crystal  case  theory  remark  result
(2×1)-reconstructed Si(100) carrying one H on every dimer atom  etch step (*Si)2(*SiH)SiH + H2(g) → (*Si)(*SiH)SiH2 + *SiH (H2 breaking the Si-Si back bond), 1.18 nm² surface cell  r2SCAN+rVV10  -  Si-H distance at the transition state (a bond that the reaction forms, shorter of two) 1.67 Å; Si-H distance at the transition state (a bond that the reaction forms, longer of two) 1.75 Å; H-H distance at the transition state (a bond that the reaction breaks) 1.26 Å; Si-Si distance at the transition state (a bond that the reaction breaks) 2.71 Å; lower bound on the transition state's imaginary frequency 1142 cm-1
β-Si3N4(0001) surface with 6.0 NH2 and 6.0 NH groups per nm²  etch step (*N)2SiF2 + H2(g) → (*N)SiHF2 + *NH (H2 breaking the Si-N back bond; once the site has reacted with 1 HF; the site also has a dative bond to *NH2), 1.50 nm² surface cell  r2SCAN+rVV10  -  Si-H distance at the transition state (a bond that the reaction forms) 1.71 Å; N-H distance at the transition state (a bond that the reaction forms) 1.33 Å; H-H distance at the transition state (a bond that the reaction breaks) 1.01 Å; Si-N distance at the transition state (a bond that the reaction breaks) 2.14 Å; lower bound on the transition state's imaginary frequency 1153 cm-1
amorphous SiO2 with 4.1 OH per nm²  reaction C8H11O2Si* + H2 → C8H12O2Si + H* at a full inhibitor layer of trimethoxy(phenyl)silane (bound by SiPh(OMe)3 + H* → SiC8H11O2* + CH4O; 2.1 per nm²), 1.45 nm² cell  r2SCAN+rVV10  one patch of a glass that a learned potential made; the slab has a lower form  Si-H distance at the transition state (a bond that the reaction forms) 1.68 Å; H-O distance at the transition state (a bond that the reaction forms) 1.12 Å; H-H distance at the transition state (a bond that the reaction breaks) 1.14 Å; Si-O distance at the transition state (a bond that the reaction breaks) 1.93 Å; lower bound on the transition state's imaginary frequency 968 cm-1; zero-point correction to the transition-state energy (relative to the separated reactants) 0.12 eV
OH-terminated amorphous HfO2 (6.7 OH nm⁻²)  reaction C3H9Si* + H2 → C3H10Si + H* at a full inhibitor layer of (dimethylamino)trimethylsilane (bound by SiMe3(NMe2) + H* → SiC3H9* + C2H7N; 2.5 per nm²), 1.19 nm² supercell  r2SCAN+rVV10  one patch of a glass that a learned potential made  Si-H distance at the transition state (a bond that the reaction forms) 1.78 Å; H-O distance at the transition state (a bond that the reaction forms) 1.06 Å; H-H distance at the transition state (a bond that the reaction breaks) 1.25 Å; Si-O distance at the transition state (a bond that the reaction breaks) 1.84 Å; lower bound on the transition state's imaginary frequency 546 cm-1
pristine W(110)  reaction SiH2(NEt2)2 → SiH(NEt2)2* + H* (SiH2(NEt2)2 = bis(diethylamino)silane), 1.13 nm² supercell  r2SCAN+rVV10  -  Si-H distance at the transition state (a bond that the reaction breaks) 2.05 Å; lower bound on the transition state's imaginary frequency 602 cm-1; zero-point correction to the transition-state energy (relative to the separated reactants) -0.09 eV
native oxide of tungsten, modeled as amorphous WO3 with 4.1 OH per nm²  reaction C3H9Si* + H2 → C3H10Si + H* at a full inhibitor layer of (dimethylamino)trimethylsilane (bound by SiMe3(NMe2) + H* → SiC3H9* + C2H7N; 2.7 per nm²), 1.46 nm² supercell  r2SCAN+rVV10  one patch of a glass that a learned potential made  Si-H distance at the transition state (a bond that the reaction forms) 1.83 Å; H-O distance at the transition state (a bond that the reaction forms) 1.63 Å; H-H distance at the transition state (a bond that the reaction breaks) 0.81 Å; Si-O distance at the transition state (a bond that the reaction breaks) 2.43 Å; lower bound on the transition state's imaginary frequency 275 cm-1; zero-point correction to the transition-state energy (relative to the separated reactants) 0.13 eV
OH-terminated amorphous Al2O3 (7.2 OH nm⁻²)  reaction C3H9Si* + H2 → C3H10Si + H* at a full inhibitor layer of chlorotrimethylsilane (bound by SiMe3Cl + H* → SiC3H9* + HCl; 2.7 per nm²), 1.11 nm² supercell  r2SCAN+rVV10  one patch of a glass that a learned potential made; the slab has a lower form  Si-H distance at the transition state (a bond that the reaction forms) 1.77 Å; H-O distance at the transition state (a bond that the reaction forms) 1.07 Å; H-H distance at the transition state (a bond that the reaction breaks) 1.24 Å; Si-O distance at the transition state (a bond that the reaction breaks) 1.81 Å; lower bound on the transition state's imaginary frequency 731 cm-1